1. InV2O6 (C2): r2SCAN+U (remark: has imaginary modes) frequency of the most unstable phonon mode -142 cm⁻¹, highest phonon frequency ω_max 781 cm⁻¹, highest long-wavelength LO phonon frequency ωLO 754 cm⁻¹
2. SrZnTeO5 (C2/c): r²SCAN (remark: has imaginary modes) frequency of the most unstable phonon mode -22 cm⁻¹, highest phonon frequency ω_max 794 cm⁻¹
3. NaHgCl3 (Pnma): r2SCAN+rVV10 (remark: has imaginary modes) frequency of the most unstable phonon mode -15 cm⁻¹, highest phonon frequency ω_max 346 cm⁻¹, highest long-wavelength LO phonon frequency ωLO 346 cm⁻¹
4. Y2C3 (I-43d): r²SCAN (remark: has imaginary modes) frequency of the most unstable phonon mode -93 cm⁻¹
5. ZrVO4 (I41md): r2SCAN+U (remark: has imaginary modes) frequency of the most unstable phonon mode -334 cm⁻¹, highest phonon frequency ω_max 791 cm⁻¹
6. K2BiNpO6 (Fm-3m): r²SCAN (remark: has imaginary modes) frequency of the most unstable phonon mode -109 cm⁻¹, highest phonon frequency ω_max 728 cm⁻¹
7. TiIr (P4/mmm): r²SCAN (remark: has imaginary modes) frequency of the most unstable phonon mode -90 cm⁻¹, highest phonon frequency ω_max 352 cm⁻¹
8. CaAl2Si2O7(OH)2·H2O (Cmcm): r²SCAN (remark: has imaginary modes) frequency of the most unstable phonon mode -59 cm⁻¹, highest phonon frequency ω_max 3738 cm⁻¹, highest long-wavelength LO phonon frequency ωLO 3738 cm⁻¹
9. KTl2MoF6 (Fm-3m): r2SCAN+U (remark: has imaginary modes) frequency of the most unstable phonon mode -94 cm⁻¹, highest phonon frequency ω_max 545 cm⁻¹
10. SrY2PtO5 (P4/mbm): r²SCAN (remark: has imaginary modes) frequency of the most unstable phonon mode -114 cm⁻¹, highest phonon frequency ω_max 771 cm⁻¹
11. Cs2LiCuH4 (Fddd): r²SCAN (remark: has imaginary modes) frequency of the most unstable phonon mode -21 cm⁻¹, highest phonon frequency ω_max 1357 cm⁻¹
12. SrZrSiO5 (C2/c): r²SCAN (remark: has imaginary modes) frequency of the most unstable phonon mode -30 cm⁻¹, highest phonon frequency ω_max 986 cm⁻¹, highest long-wavelength LO phonon frequency ωLO 978 cm⁻¹
13. Cs3NiCl5 (C2/m): r2SCAN+U+rVV10 (remark: has imaginary modes) frequency of the most unstable phonon mode -33 cm⁻¹, highest phonon frequency ω_max 328 cm⁻¹, highest long-wavelength LO phonon frequency ωLO 328 cm⁻¹
14. Bi3RuO7 (C2221): r²SCAN (remark: has imaginary modes) frequency of the most unstable phonon mode -145 cm⁻¹
15. CrSiO2 (P2/c): r2SCAN+U (remark: has imaginary modes) frequency of the most unstable phonon mode -98 cm⁻¹
16. MnSn2TaO8 (Cmmm): r2SCAN+U (remark: has imaginary modes) frequency of the most unstable phonon mode -293 cm⁻¹, highest phonon frequency ω_max 848 cm⁻¹
17. Ba2ScF8 (C2/m): r²SCAN (remark: has imaginary modes) frequency of the most unstable phonon mode -110 cm⁻¹
18. WO(PO4) (C2/c): r2SCAN+U (remark: has imaginary modes) frequency of the most unstable phonon mode -102 cm⁻¹, highest phonon frequency ω_max 1202 cm⁻¹, highest long-wavelength LO phonon frequency ωLO 1194 cm⁻¹
19. TlCoCl3 (P63/mmc): r2SCAN+U (remark: has imaginary modes) frequency of the most unstable phonon mode -16 cm⁻¹
20. BaCeO3 (Imma): r²SCAN (remark: has imaginary modes) frequency of the most unstable phonon mode -39 cm⁻¹, highest phonon frequency ω_max 677 cm⁻¹
21. Sc2V2O7 (Fd-3m): r2SCAN+U (remark: has imaginary modes) frequency of the most unstable phonon mode -77 cm⁻¹, highest phonon frequency ω_max 834 cm⁻¹
22. Ca2Sb2O2Se3 (C2/m): r²SCAN (remark: has imaginary modes) frequency of the most unstable phonon mode -65 cm⁻¹, highest phonon frequency ω_max 621 cm⁻¹, highest long-wavelength LO phonon frequency ωLO 617 cm⁻¹
23. eta-Ta2N3: r²SCAN (remark: has imaginary modes) frequency of the most unstable phonon mode -117 cm⁻¹, highest phonon frequency ω_max 793 cm⁻¹
24. orthorhombic CoSb2: r²SCAN (remark: has imaginary modes) frequency of the most unstable phonon mode -91 cm⁻¹, highest phonon frequency ω_max 254 cm⁻¹
25. SrAlIrO6 (P312): r²SCAN (remark: has imaginary modes) frequency of the most unstable phonon mode -91 cm⁻¹
26. GaPO2S2 (C2): r²SCAN (remark: has imaginary modes) frequency of the most unstable phonon mode -39 cm⁻¹, highest phonon frequency ω_max 1093 cm⁻¹, highest long-wavelength LO phonon frequency ωLO 1091 cm⁻¹
27. BaSn2O3 (C2/m): r2SCAN+rVV10 (remark: has imaginary modes) frequency of the most unstable phonon mode -52 cm⁻¹, highest phonon frequency ω_max 622 cm⁻¹, highest long-wavelength LO phonon frequency ωLO 615 cm⁻¹
28. ZnInAlF6 (Imma): r²SCAN (remark: has imaginary modes) frequency of the most unstable phonon mode -45 cm⁻¹, highest phonon frequency ω_max 702 cm⁻¹, highest long-wavelength LO phonon frequency ωLO 688 cm⁻¹
29. NaReCl6 (C2/m): r2SCAN+rVV10 (remark: has imaginary modes) frequency of the most unstable phonon mode -35 cm⁻¹
30. Sr2NbMoO6 (C2/m): r2SCAN+U (remark: has imaginary modes) frequency of the most unstable phonon mode -55 cm⁻¹, highest phonon frequency ω_max 803 cm⁻¹
31. PbS (Pm-3m): r²SCAN (remark: has imaginary modes) frequency of the most unstable phonon mode -151 cm⁻¹
32. Ca2AgCoF8 (Cmmm): r2SCAN+U (remark: has imaginary modes) frequency of the most unstable phonon mode -28 cm⁻¹